[DFT-r2SCAN] RhSn (Pnma): DOS near EF (about ±0.2 eV) = 0.400 states/eV per atom
[DFT-PBEsol] MgPd5Ag2 (I4/mmm): DOS near EF (about ±0.2 eV) = 0.790 states/eV per atom, G_VRH = 51.53 GPa, Hill Young's modulus EH = 139.2 GPa, single-crystal elastic constant C11 = 191.5 GPa, single-crystal elastic constant C12 = 139.5 GPa, single-crystal elastic constant C13 = 134.8 GPa